Simulation summary

## uranium oxysulphide (space group P4/nmm), S-site P, 1 in 8
hybrid DFT (HSE06) results
remark: doubtful: it includes the strain energy of another functional's geometry
ΔE_sub: 3.11 eV

## lanthanum yttrium oxide (space group P-6m2), La-site Zr, 1 in 6
DFT (PBEsol) results
ΔE_sub: 0.29 eV